DFT (r2SCAN) gives AlIr2Ho2 in Immm, orthorhombic a mass density of 12.45 g/cm3, an energy above the convex hull of competing phases of -24 meV atom⁻¹ and an electronic density of states at the Fermi level N(E_F) of 0.43 per eV per atom.
hybrid DFT (HSE06) gives Bi6TiO16P2 in C2, monoclinic a theoretical direct gap E_g^dir of 4.18 eV, a theoretical band gap with SOC of 3.88 eV, a mass density of 7.66 g/cm3 and an energy above the convex hull of competing phases of -12 meV atom⁻¹.
r²SCAN+U predicts that perovskite CrSmO3 has a MFP above which phonons contribute half of κ_L at room temperature from the Boltzmann transport equation with r²SCAN+U of 99.6 nm and a four-phonon scattering fraction for heat-carrying modes at room temperature from the Boltzmann transport equation with r2SCAN+U of 4.9 %.
Eliashberg theory (on r²SCAN's linear response, with PBEsol's spin-orbit correction) predicts that Ca3Ag6Sn5 in Immm has a product λ⟨ω²⟩ of EPC constant and mean square phonon frequency of 65.1 meV² and a logarithmic average phonon frequency ω_log in r2SCAN, including any spin-orbit correction of 8.3 meV.
r²SCAN+U predicts that CuMn2O5 in C2/c has a volume of 9.7 A^3/atom.
r²SCAN+rVV10 predicts that In8As7P in F-43m has a theoretical E_gap of 0.23 eV.
phonons alone in r²SCAN, at 300 K gives GaV2C MAX phase an electron mean free path λ at room temperature (r2SCAN, with any SOC correction) of 5.8 nm and a phonon contribution to the electrical resistivity at room temperature of 21.81 μΩ-cm.
r²SCAN+rVV10 gives the (100) surface of Pb(OH)Cl in C2/m a surface energy γ of 0.33 J/m^2.